Calculated properties

compound & symmetry & system & functional & remark & change in the rigid work of separation per Hf atom (from the pure crystal's) [eV] & peak traction (in rigid separation, estimated at PBEsol's peak opening) [GPa] & relative change in the peak traction (from the pure crystal's, estimated at PBEsol's peak opening) [%] \\
\hline
cobalt & P6$_{3}$/mmc & (0001) cleavage through a layer of substitutional Hf on Co sites, Γ_Hf = 4.78 nm⁻² (1 per 4 primitive 2D cells), cell charge q = 0, cleaved between atomic planes spaced by 1.98 Å & r2SCAN on rescaled PBEsol geometries & not checked against measurements & -0.18 & 32.0 & -8.0 \\